BiRh₂SbZr₂ [R3m], (112̄0) surface, film thickness 6.8 Å
functional: revPBE
remark: doubtful: it includes the strain energy of another functional's geometry
surface formation energy: 1.32 J/m^2

BiSb₅Te₉ [Cm], free-standing 2D crystal, 1-layer-thick film
functional: r2SCAN+D3(BJ)-ATM
electron affinity (EA): 4.19 eV

NbS₂Se₂W [Cm], free-standing 2D crystal, 2 monolayers
functional: PBE+D3(BJ)
mean nearest-neighbor separation: 2.463 Å
distance between the outermost atomic planes: 9.384 Å
average interlayer distance d: 6.091 Å

Mo₂TaW₃ [Amm2]
functional: SevenNet-0 (machine-learned potential)
bulk modulus K: 276 GPa

ordered MgS₀.₂₅Se₀.₇₅ [P6̄m2]
functional: HSE06@PBE
calculated minimum vertical band gap: 3.154 eV

Mg3CdZn2O6 [P1]
functional: PBEsol
unit-cell parameter a: 3.309 Å
lattice parameter b: 5.254 Å
c lattice constant: 8.797 Å
ρ: 4.555 g/cc
mean nearest-neighbor separation: 1.985 Å
mean bond length at the Cd site for 4-fold coordination: 2.177 Å

ordered Sn₀.₅Ge₀.₅Sb₂Te₄ [C2/m], free-standing 2D crystal, 2 monolayers
functional: LDA
electron affinity (EA): 4.52 eV

GeSi₂ [P1̄], neutral Ge vacancy (next to 2 Ge and 2 Si), calculated in a cell of 24 atoms
functional: LAK
remark: doubtful
total magnetic moment per cell: 0.107 μB
largest single-site spin moment (m_max): 0.026 μB